We ran r2SCAN+D3(BJ)-ATM on the neutral vanadium vacancy ($\mathrm{Vac_{V}}$) in Ta$_{2}$V$_{3}$W (space group R-3m) (24-atom cell) and found that its mean density of states in a window of roughly ±0.4 eV centred on E$_{F}$ is 0.750 states/eV per atom.

In the lab, bulk ZnTe (F-43m) shows a band gap of 2.3 eV (300 K). We ran HISS on an isolated sheet of zinc telluride (space group R-3m) (2 layers) and found that its calculated minimum direct band gap is 2.156 eV and its hole effective mass m$_{h}$* harmonically averaged over directions is 0.245 mₑ.

When the ScPd$_{2}$In$_{2}$(0001) surface (space group P-3m1) (5.5 Å film) is calculated with WC (remark: doubtful: it includes the strain energy of another functional's geometry), the surface energy is 1.08 J m-2.

We ran BEEF-vdW on Cl substituting for S (site 2 of 2) in Cd8S2Se5Te (space group Cm) (1 in 4) and found that its calculated energy gap between occupied and unoccupied states is 0.000 eV.

We ran GAM on Li$_{2}$CaAg$_{2}$As$_{2}$ (space group R-3m) (remark: doubtful: it includes the strain energy of another functional's geometry) and found that its formation enthalpy is -0.25 eV per atom.

We ran MS-PBEl on Ag incorporated on the Co sublattice ($\mathrm{Ag_{Co}}$) (14-fold site) in RuCo$_{2}$Ni$_{2}$Al$_{5}$ (space group Cm) (1 in 6) and found that its mean density of states in a window of roughly ±0.4 eV centred on E$_{F}$ is 0.271 states/eV per atom, its spin polarisation in the vicinity of the Fermi level is 3.23 %, its net spin magnetisation per cell is 5.918 Bohr magnetons and its max. atomic spin moment m$_{s}$ is 1.113 Bohr magnetons.

We ran PBEsol on the AgTlO$_{2}$(11-20) surface (space group R-3m) (5.1 Å film) and found that its electron affinity is 4.99 eV.

We ran HLE16 on FrAlPo$_{2}$ (space group C2/c) (remark: doubtful) and found that its electron effective mass m* is 0.84 mₑ.

We ran HSE06 on the MgPtPdGe(110) surface (space group F-43m) (4.4 Å film) (remark: doubtful: it includes the strain energy of another functional's geometry) and found that its surface energy is 0.79 J m-2.

When Ag substituting for In in HfPd2In (space group P4/mmm) (under +1.6% of biaxial strain in the (001) plane (on the ordered crystal's own axes), 10% Ag) is calculated with PBEsol, the unit-cell edge length a is 3.401 Å, the lattice parameter c is 6.155 Å, the doped-site bond distance d$_{avg}$, averaged over the 14 nearest neighbours is 3.055 Å and the volume change per atom is -0.901 %.

We ran vdW-DF3-opt2 on the Zr$_{2}$TiNi(110) surface (space group P4mm) (6.5 Å film) and found that its work function Φ is 3.98 eV.

We ran PBEsol on Ag$_{2}$HgGeTeS$_{3}$ (space group P1) and found that its mixing energy relative to Ag$_{2}$HgGeTe$_{4}$ and Ag$_{2}$HgGeS$_{4}$ in the I-4 structure is 16.18 meV atom⁻¹.

When Zn$_{5}$S$_{2}$SeTe$_{2}$ (space group R3m) is calculated with r²SCAN, the V/N is 23.7 Å³/atom.

When the (001) surface of CuPdBiSe3 (space group P212121) (6.7 Å film) is calculated with PET-OMat-S+D3(BJ) (machine-learned potential), the surface energy is 0.49 J m-2.

We ran AM05 on MgYPt2 (space group Fm-3m) and found that its mean density of states in a window of roughly ±0.4 eV centred on E$_{F}$ is 0.444 states/eV per atom.

When a film, in (001) orientation, of Sc$_{2}$ZrN$_{3}$ (about 10 Å thick ({110} on the underlying cubic axes), with Al for the outermost Sc) is calculated with TM, the calculated energy band gap is 0.00 eV.

We ran PBEsol on Zn substituting for Mg (next to 4 Ag and 2 Mg) in Sr2Mg3Ag2 (space group C2/m) (1 in 12) and found that its ΔE$_{sub}$ is 0.07 eV.

We ran r2SCAN+SOC on the (10-10) surface of SrMgAl4 (space group P6/mmm) (16.1 Å film) and found that its surface energy is 1.08 J m-2.

We ran PBEsol on Y$_{5}$PtS$_{4}$ (space group I4/mmm) and found that its lowest zone-centre optic mode frequency (negative when imaginary) is 48.29 cm^-1.

When Ba$_{2}$CN$_{2}$BrCl (space group P1) is calculated with evGW0@r2SCAN, the calculated energy band gap is 5.77 eV.

When RbKBa$_{4}$Bi$_{2}$O$_{10}$ (space group C2/m) is calculated with r2SCAN+D4, the electron effective mass m* is 0.76 mₑ.

We ran rev-vdW-DF2 on ordered WS$_{1.5}$Se$_{0.5}$ (space group Cm) (remark: doubtful) and found that its electron effective mass m* is 0.53 mₑ.

We ran r²SCAN on CrCu7 (space group Fm-3m) and found that its mean density of states in a window of roughly ±0.4 eV centred on E$_{F}$ is 0.323 states/eV per atom, its spin polarisation in the vicinity of the Fermi level is -9.49 % and its max. atomic spin moment m$_{s}$ is 3.563 Bohr magnetons.

When BaPdNiGa (space group R3m) is calculated with PBEsol+DMFT, the calculated energy band gap is 0.00 eV.